A surface Ga atom (bonded to 3 O, and to N of the adsorbate; 1.0 Å below the adsorbate-free surface's top heavy atom) beside the adsorbed product of the step O-H* + Ti(NMe2)4 → O-Ti(NMe2)3* + HNMe2 on amorphous InGaZnO4 with 6.9 OH per nm² (coverage 0.86 per nm²) was studied in HSE06 ΔSCF on r2SCAN+rVV10 geometries (remark: its lab check passed, but had no case like this; one small patch, and a learned potential made the glass; the surface is metastable, as it has a lower form; its calibration, in a metal, may not carry over; the product may have lower forms), where its Ga 2p3/2 core-level binding energy (CLBE, from the surface's pre-adsorption vacuum level, aligned to one measured peak) equals 1122.04 eV.